Computed values

Crystal; Case; Theory; Remark; Result
hydrogen-free silicon oxycarbide glass with 9 atomic percent carbon (simulated as Si42C10O64); reaction Si-C + HBr → Si-Br + H-C of one molecule with one Si-C bond, at one 1.89 Å bond picked as typical, with the attacked Si bonded to 2 O and 2 C, and the leaving C to 4 Si at angles of 82°, 112° and 120° to the bond; r2SCAN on r2SCAN+rVV10 geometries; "the same calculation in r2SCAN+rVV10 missed its lab check on reaction energies; the glass is a bond-switching model"; energy of reaction from the separated gas molecule and glass, negative when energetically favored 1.62 eV
surface reaction SiH(ads) → H(ads) + Si(ads) on Rh(100); -; optB88-vdW//rev-vdW-DF2; not checked against measurements; reaction energy with each species adsorbed separately -0.19 eV
Cl-terminated Si0.5Ge0.5(100)-(2×1) surface with one Cl per dimer atom; etch step Cl(g) → Cl (on the site's own Ge), with none of the surface's bonds parted, though Ge-Ge is stretched to 3.0 Å (the first reaction of Cl• near the Ge-Si dimer bond of (*Ge)2(*SiCl)GeCl), at a site where one Ge atom starts bonded to Cl at 2.16, Ge at 2.44, Ge at 2.45, Si at 2.47 Å, 1.22 nm² cell; r2SCAN+rVV10; "not checked against measurements; a structure isn't fully relaxed; its electronic state is in doubt; one random arrangement of the alloy; without the halogen atom's spin-orbit coupling"; product energy with respect to the separated reactants -1.41 eV
InN(10-10) surface without adsorbates; "reaction SiH2Cl2(g) → SiH2Cl* + Cl* (dissociative adsorption; SiH2Cl goes to the N atom and Cl to the In atom) at two bonded surface atoms (bare In and bare N), 1.61 nm² cell"; rev-vdW-DF2//r2SCAN+rVV10; not checked against measurements; E_rxn (product vs. separated reactants) -2.88 eV
otherwise H-covered Ge(110); "reaction GeH3* + H* → GeH2* + H2(g) (elimination from an adsorbed fragment; the group's H leaves with the other site's H) at two bonded surface atoms (Ge-GeH3 and Ge-H), 1.36 nm² cell"; RPBE//r2SCAN+rVV10; not checked against measurements; ΔE_rxn (separated products, best site found) 1.19 eV
non-crystalline Hf2Si2O5N2; reaction Si-O + HBr → Si-Br + H-O of one molecule with one Si-O bond, at one 1.68 Å bond picked as typical, with the attacked Si bonded to 2 O and 2 N, and the leaving O to 1 Si and 2 Hf at angles of 92° and 127° to the bond; r2SCAN on r2SCAN+rVV10 geometries; "the same calculation in r2SCAN+rVV10 missed its lab check on reaction energies; a learned potential made the glass; other bonds change too; the search is unsure in glasses with a metal; the molecule falls apart with no barrier; the attacked bond doesn't fully break"; energy of reaction from the separated gas molecule and glass, negative when energetically favored 1.32 eV
organosilicate glass (SiCOH) in porous form (methyl:Si = 2:3, cell formula Si27C18O45H54); reaction Si-CH3 + HBr → Si-Br + CH4 of one molecule with one Si-CH3 bond, at one 1.84 Å bond picked for a low product, with the attacked Si bonded to 3 O and 1 C, and the leaving C to 3 H and 1 Si at angles of 110°, 111° and 111° to the bond; r2SCAN on r2SCAN+rVV10 geometries; "the same calculation in r2SCAN+rVV10 missed its lab check on reaction energies; the glass is a bond-switching model"; energy change on reaction (starting from the free gas and the empty glass, by-product lost to the gas phase, negative if energetically favoured) -1.04 eV
reaction TaH2Cp2* → TaH2(Cp)* + (Cp)* on N-terminated ε-TaN(10-11); -; rev-vdW-DF2; "this method puts whole depositions too far uphill; an adsorbate's ring lies on the surface, and has nearly left its metal"; reaction energy with each species adsorbed separately -1.30 eV
the reaction CH3CH2I* → CH2CH2I* + H* on Ru(0001) precovered with 1.9 (MeCp) per nm²; 1.59 nm² cell; rev-vdW-DF2; "not checked against measurements; an adsorbed state may be short-lived"; reaction energy with each species adsorbed separately 0.07 eV
surface reaction MoCl(a) → Mo(a) + Cl(a) over Si-terminated Mo3Si(110) precovered by Si at 5.9 per nm²; 1.35 nm² cell; rev-vdW-DF2; "this method puts whole depositions too far uphill; the surface itself rearranges; the products may have a lower form, or attract"; reaction energy with each species adsorbed separately 0.46 eV
reaction Zr(CH3O)* + H* → Zr* + CH3OH* on Si-terminated ZrSi2(021) (axes c < a < b); -; optB88-vdW//rev-vdW-DF2; this method puts whole depositions too far uphill; reaction energy with each species adsorbed separately 1.97 eV
reaction Al(N(CH3)2)3* + Ni(tmeda)Cl2* → Al(N(CH3)2)3Cl* + Ni(tmeda)Cl* on Al-terminated NiAl(100); tmeda: tetramethylethylenediamine; rev-vdW-DF2; this method puts whole depositions too far uphill; reaction energy with each species adsorbed separately -0.12 eV
elementary step Al(CH3)2Cl* + RuCl4* → Al(CH3)2Cl2* + RuCl3* on Al/Ru-terminated RuAl(110); -; RPBE//rev-vdW-DF2; "this method puts whole depositions too far uphill; a bond is so stretched that an adsorbate may be little more than its pieces"; reaction energy with each species adsorbed separately 0.85 eV
dissociation step *Co(PF3)3 → *Co(PF3)2 + *PF3 on the (0001) facet of Co; -; r2SCAN+rVV10//rev-vdW-DF2; "this method puts whole depositions too far uphill; a bond is so stretched that an adsorbate may be little more than its pieces; a ligand is bound by another atom than usual; its magnetic state may differ from rev-vdW-DF2's"; reaction energy with each species adsorbed separately -0.03 eV
reaction Si2H6* → 2 SiH3* on Si-terminated PtSi(011) (axes b < a < c) precovered with 15.8 Si per nm²; 1.58 nm² cell; rev-vdW-DF2; "not checked against measurements; the surface itself rearranges; the layer rearranges into a lower form than its reference; the search may have missed a lower arrangement of the layer"; reaction energy with each species adsorbed separately -1.44 eV
the reaction Al(acac)* → Al* + acac* on Al-terminated Ni2Al3(10-11); acac: acetylacetonate; optB88-vdW//rev-vdW-DF2; this method puts whole depositions too far uphill; reaction energy with each species adsorbed separately -0.30 eV
amorphous As2Se3; reaction As-Se + H2 → As-H + H-Se of one molecule with one As-Se bond, at one 2.44 Å bond picked for a low transition state, with the attacked As bonded to 3 Se, and the leaving Se to 2 As at an angle of 84° to the bond; rev-vdW-DF2 on r2SCAN+rVV10 geometries; "the same calculation in r2SCAN+rVV10 missed its lab check on reaction energies; a learned potential made the glass"; energy of reaction from the separated gas molecule and glass, negative when energetically favored 0.38 eV
surface reaction Si3H8_ad → SiH3SiH2SiH2_ad + H_ad on Si-terminated CoSi2(111) in the presence of 9.0 coadsorbed Cl per nm²; 1.12 nm² cell; optB88-vdW//rev-vdW-DF2; "not checked against measurements; the surface itself rearranges; the layer rearranges into a higher form than its reference, and a lower one may exist; may include a further rebuilding of the surface"; reaction energy with each species adsorbed separately 0.56 eV
AlN(10-10) with all top-layer Al and N atoms singly terminated by OH and H, respectively; "etch step *Al + *NH2 + HCl(g) → *Al-Cl + NH3(g) (HCl turning NH2 into NH3; once the site has reacted with 1 HCl), 0.93 nm² cell"; RPBE//r2SCAN+rVV10; "not checked against measurements; includes the relief of any strain from the step before; other bonds change too; the surface is metastable, as it has a lower form"; "energy of the separated products relative to the separated reactants 0.03 eV; reaction energy from separated reactants to adsorbed products 0.18 eV"
formation of HCO* and OH* from HCOOH* on molybdenum (110) precovered with (CH3)3CN at an areal density of 1.7 × 10¹⁴ cm⁻²; 1.75 nm² cell; RPBE//rev-vdW-DF2; not checked against measurements; reaction energy with each species adsorbed separately -1.46 eV
non-crystalline ZnSnO3; reaction Zn-O + HF → Zn-F + H-O of one molecule with one Zn-O bond, at one 1.99 Å bond picked as typical, with the attacked Zn bonded to 4 O, and the leaving O to 4 Zn at angles of 90°, 109° and 113° to the bond; r2SCAN on r2SCAN+rVV10 geometries; "the same calculation in r2SCAN+rVV10 missed its lab check on reaction energies; a learned potential made the glass; other bonds change too; the search is unsure in glasses with a metal; the molecule falls apart with no barrier"; energy of reaction from the separated gas molecule and glass, negative when energetically favored 0.14 eV
the reaction SiCl3I* → SiCl3* + I* on Ni/Si-terminated NiSi(010) (axes b < a < c); -; optB88-vdW//rev-vdW-DF2; not checked against measurements; reaction energy with each species adsorbed separately -1.37 eV
reaction Ir(CH2CHCHCH2)(Cp)* + H* → Ir(CH2CHCHCH2)* + CpH* on Ir(100); -; rev-vdW-DF2; this method puts whole depositions too far uphill; reaction energy with each species adsorbed separately -3.72 eV
surface step SiH4* + F* → SiH3* + HF* on Si-terminated tetragonal MoSi2(112) with 16.9 F per nm² already adsorbed; 1.24 nm² cell; rev-vdW-DF2; "not checked against measurements; the surface itself rearranges; the layer rearranges into a higher form than its reference, and a lower one may exist; the layer has a lower arrangement that the search missed; may include a further rebuilding of the surface"; reaction energy with each species adsorbed separately 1.05 eV